Re-doped HfS$_2$ (P3̅m1), 11.1% Re_Hf, 1.7×10²¹ cm⁻³, bulk layered host at its undoped r2SCAN+rVV10 lattice constants, regularly spaced neutral dopants, without spin-orbit effects
functional: HSE06 on r2SCAN+rVV10 geometries
remark: not checked against measurements
calculated undoped band-gap energy E$_{g0}$: 1.851 eV

[Cu(C$_2$H$_3$O$_2$)$_3$]²⁻ in aqueous solution, distorted T-shaped, singlet, ligand bound by 3 carboxyl O; ligand, in any protonation state: acetate
functional: B3LYP-D4/C-PCM with no outer waters
maximum harmonic vibrational wavenumber: 3155 cm^-1

rock salt-type ZnO:Na,Ga (8.33% Na, 8.33% Ga, relative to all cations), zero pressure, one Zn$_{40}$Na$_4$Ga$_4$O$_{48}$ SQS
functional: r2SCAN+rVV10
average effective coordination number of Zn: 5.8
mean bond length around Zn: 2.125 angstrom
average effective coordination number of Ga: 5.9
mean bond length around Ga: 2.015 angstrom
average effective coordination number of Na: 6.0
mean bond length around Na: 2.260 angstrom

thermal ALD of Rh on Rh(100) from Rh(CH2CHCH2)3, then HCOOH, doses: 10 Pa for 2 s then 100 Pa for 10 s, with 5 s purges
functional: a mean-field microkinetic model on rev-vdW-DF2 (worse than guessing on published processes)
remark: this model missed its lab check; the precursor already loosens a ligand as it lands; the model has no sink for the precursor's carbon, so any that stays limits growth; saturation is unsure, as dense layers rebuild the surface; no growth of Rh, with solid C favoured; that may be false, as this functional puts deposition too far uphill
net Rh deposition per ALD cycle at 100 °C: 0.00 atoms/nm²
net Rh deposition per ALD cycle at 200 °C: 0.00 atoms/nm²
net Rh deposition per ALD cycle at 300 °C: 0.097 atoms/nm²

rutile GeO2 in P42/mnm, Mo on Ge's site, net spin 2 μB at charge 0 and 3 μB at charge -1
functional: HISS
remark: such values missed their lab check
relaxation energy in charge state 0, from the equilibrium geometry of charge state -1: 0.94 eV
Huang–Rhys factor in charge state 0, starting from the geometry of charge state -1: 11
energy of the effective phonon mode at charge 0, 1D configuration coordinate for the 0/-1 transition: 82 meV
relaxation energy in charge state -1, from the equilibrium geometry of charge state 0: 0.95 eV
Huang–Rhys factor in charge state -1, starting from the geometry of charge state 0: 11
energy of the effective phonon mode at charge -1, 1D configuration coordinate for the 0/-1 transition: 81 meV

OH-terminated m-ZrO$_2$(001) (7.5 bridging OH nm⁻²), C atom (in C2H3O2; bonded to 3 H and C) of reacted acetic acid (split into C2H3O2 (on Zr) and H (on O)), adsorbed at a surface density of 0.93 × 10¹⁴ per cm²
functional: PBEsol ΔSCF on r2SCAN+rVV10 geometries
remark: not checked against measurements; other products may be lower
C 1s binding energy shift relative to C bonded to 3 H and C in gas-phase AcOH: -1.52 eV

Si(111) slab with Cl surface coverage of 15.6 atoms per square nanometre, built from the bare (2×2) surface with adatoms and rest atoms, removal of one surface atom as SiCl4(g), 1.53 nm² slab cell
functional: rev-vdW-DF2//r2SCAN+rVV10
remark: not checked against measurements; a rebuilt layer, which a real surface needn't reach; an upper bound
removal energy of the most easily removed site found, with surface species providing any ligands: 1.39 eV

Ga dangling bond (two Sb and one O neighbours) near the interface of Al$_2$O$_3$ on Ga-terminated GaSb(001), 0.2 Å into the GaSb from interface 1, the upper cation-terminated (001) face of GaSb against Al2O3, total charge 0, reaction: Ga• + H2O → Ga-OH + H
functional: LC-ωPBE + transition-state theory with a kT/h prefactor
remark: one path at one site in one model; the released atom ends up bonded, not free; more than one step, with one saddle converged; the products have a lower arrangement; not checked against measurements
log10 of the backward rate constant in s⁻¹, including ZPE correction, at 125 °C: 0.1
log10 of the backward rate constant in s⁻¹, including ZPE correction, at 400 °C: 5.6

the reaction CH3OH* → CH2OH* + H* on Ru(10-15) precovered with 2.4 Me-amd per nm², 1.69 nm² cell, Me-amd: N,N'-dimethylacetamidinate
functional: rev-vdW-DF2
remark: this method missed its lab check on clean surfaces' barriers
activation barrier relative to the adsorbed reactant: 0.61 eV
reverse barrier height, E$_b$,rev, from products at infinite separation on the surface: 0.82 eV

antipolar orthorhombic (Pbca) Hf$_{0.5}$Zr$_{0.5}$O$_2$ where Si occupies 3.12% of the cation sites and uncompensated vacancies occupy 3.12% of the O sites, zero pressure, one Zr$_{16}$Hf$_{15}$SiO$_{62}$ SQS
functional: DFT (r2SCAN)
remark: not checked against measurements; an electronic state is unsure
min(a$_{pc}$, b$_{pc}$, c$_{pc}$): 5.025 angstrom
length of the middle pseudocubic axis: 5.052 angstrom
largest of the three pseudocubic cell lengths: 5.253 angstrom

regular Si-N bond near the nitrided SiO$_2$/4H-SiC interface on the polar faces, 1.6 Å into the amorphous SiO2 from interface 1, the Si face, (0001), of 4H-SiC against nitrided SiO2, total charge 0, reaction: Si-N + H2 → Si-H + H-N
functional: DFT (r2SCAN)
remark: one path at one site in one model; may include a change elsewhere in the stack; only H's modes are counted; not checked against measurements
change in forward barrier height due to zero-point energy, for hydrogen: 0.074 eV
change in forward barrier height due to zero-point energy, deuterated: 0.052 eV
zero-point contribution to the barrier of the back reaction with hydrogen: -0.170 eV
zero-point shift of the backward barrier, ²H: -0.120 eV
change in reaction energy due to zero-point energy, for hydrogen: 0.244 eV
zero-point energy correction to the reaction energy, with deuterium: 0.173 eV

IrCl(CO)$_3$* → Ir(CO)$_3$* + Cl* on Ir(111) already carrying 3.9 × 10¹⁴ C$_2$H$_5$/cm², slab cell with a surface area of 1.03 nm²
functional: r2SCAN+rVV10//rev-vdW-DF2
remark: the same calculation in rev-vdW-DF2 missed its lab check on clean surfaces' barriers; the saddle has no imaginary mode on a rigid slab
E$_{TS}$ − E(gas-phase reactant): -2.90 eV
change in transition-state energy from the clean surface, with both energies relative to the gas: 0.86 eV

gas-phase dissociative electron attachment e⁻ + Ti(OMe)4(AsH3) → Ti(OMe)3(AsH3)⁻ + OCH3
functional: B2GP-PLYP-D3(BJ)//ωB97X-D3(BJ)
remark: not checked against measurements; a ground state's spin is unsure
thermochemical threshold E$_{th}$(0 K): 4.10 eV

holmium-doped HfO$_2$, monoclinic P21/c polymorph, 6.25% cation-site substitution, 1.56% of O sites vacant as compensation, zero pressure, one Hf$_{30}$Ho$_2$O$_{63}$ SQS
functional: r2SCAN+rVV10
remark: not checked against measurements
mean optical dielectric constant: 4.51

wurtzite GaN, pair made of Ca incorporated on the Ga sublattice and a vacancy on the N sublattice, global-minimum configuration found for each charge state
functional: DFT (r2SCAN)
remark: not checked against measurements
(0/+) defect level above the top of the valence band: 0.34 eV
shift per unit pressure of the (+1/0) defect level measured from the valence band edge, E$_T$ − E$_V$: -27 meV/GPa
pressure coefficient of the depth of the (+1/0) charge transition level below the conduction band edge: 63 meV/GPa

third intermediate in the aqueous cleavage of the Si-N bond of Si(NH2)(OH)2-N(SiH3)2 (a cluster model of silicon nitride) by OH⁻ with N(CH3)4⁺, 3 further explicit waters, etchant at 1 mol/L, its parts already together, associative path; at this point: adduct
functional: ωB97M-V/SMD//B3LYP-D4
Wiberg bond order (WBO) of the silicon–nitrogen bond to the leaving group: 0.57
IAO partial charge of the central Si: 1.77 e
IAO atomic charge on the departing N atom: -1.33 e